BaGeAs<sub>2</sub>O<sub>8</sub> (C2/m, #12)
functional: DFT-PBEsol
static relative permittivity: 12

K<sub>2</sub>TlPO<sub>4</sub> (Imm2, #44)
functional: r²SCAN+D3(BJ)-ATM
static relative permittivity: 17